Within PBEsol on HSE06 geometries, Cl on As's site in zinc-blende GaAs [F-43m] (charge +1, spin 1/2, about C3v symmetry, nucleus: As with 4 Ga at 2.44 to 2.45 Å, 10.19 Å from the atom with the most spin, mean of 3 alike) (remark: this charge is never the stable one) is found to have a quadrupole coupling eQVzz/h of ⁷⁵As of -3.16 MHz and a net spin on the atom (in its Voronoi cell) of 0.004 electrons.
As_{Si}-N_{O} in alpha-quartz SiO2 (charge +1, spin 1/2, about C1 symmetry, nucleus: As with 3 O at 1.68 Å and 1 N at 1.76 Å, part of the defect, 1.76 Å from the atom with the most spin) was studied in DD-PBE0 on HSE06 geometries, where its quadrupole coupling eQVzz/h of ⁷⁵As equals -51.8 MHz and its net spin on the atom (in its Voronoi cell) equals 0.003 electrons.
As_{Si}-Pt_{Si} in c-Si (charge -1, spin 1, about C3v symmetry, nucleus: As with 3 Si at 2.37 Å and 1 Pt at 2.42 Å, part of the defect, 2.42 Å from the atom with the most spin) was studied in HSE06 hybrid DFT (remark: the ground state is unsure; sensitive to the k-mesh), where its quadrupole coupling eQVzz/h of ⁷⁵As equals -114 MHz, its field-gradient asymmetry η equals 0.00, its net spin on the atom (in its Voronoi cell) equals 0.030 electrons, its net s spin on the atom (in its PAW sphere) equals -0.004 electrons, its net p spin on the atom (in its PAW sphere) equals -0.013 electrons and its net d spin on the atom (in its PAW sphere) equals 0.010 electrons.
Within DD-PBE0 on HSE06 geometries, an As_{O} center in monoclinic ZrO2 (charge +2, spin 1/2, on the O site with 3 Zr at a mean 2.09 Å, about C1 symmetry, nucleus: As with 1 O at 1.90 Å and 3 Zr at 2.58 to 2.86 Å, part of the defect and with the most spin) (remark: this charge is never the stable one) is found to have a quadrupole coupling eQVzz/h of ⁷⁵As of -359 MHz and a net spin on the atom (in its Voronoi cell) of 0.509 electrons.
Within DD-PBE0 on HSE06 geometries, As on Si's site next to a vacancy of C in 4H-SiC [P63mc] (4H polytype, charge +2, spin 1/2, on the hexagonal site of C and the hexagonal site of Si, about C3v symmetry, nucleus: As with 3 C at 1.95 Å, part of the defect and with the most spin) is found to have a quadrupole coupling eQVzz/h of ⁷⁵As of -73.7 MHz and a net spin on the atom (in its Voronoi cell) of 0.218 electrons.